Crystal  Symmetry  System  Theory  Remark  Isotropic ¹³C hyperfine coupling a [MHz]  Axial ¹³C hyperfine coupling b (A∥ = a + 2b) [MHz]
diamond (C)  -  Mg_C-O_C pair, charge +1, spin 3/2, about Cs symmetry, nucleus: C with 4 C at 1.53 to 1.55 Å, 2.33 Å from the atom with the most spin, mean of 2 alike  r2SCAN on HSE06 geometries  the ground state is unsure; in a test radical the isotropic part was over 25% off the all-electron value  15.0  1.90
4H-SiC  #186  Ca_Si center, 4H polytype, charge +1, spin 3/2, on the quasi-cubic site of Si, about Cs symmetry, nucleus: C with 4 Si at 1.87 to 1.90 Å, 2.79 Å from the atom with the most spin, mean of 3 alike  r2SCAN on HSE06 geometries  a state with opposed spins is lower; the ground state is unsure; in a test radical the isotropic part was over 25% off the all-electron value  6.32  2.07